Simulation summary

RPBE gives a (110)-oriented surface of fluorite-type PtGa₂ (remark: on (110), C next to Pt, H to Ga and Pt) a RPBE energy of CH₄ fragments coadsorbed on neighboring sites of 1.39 eV.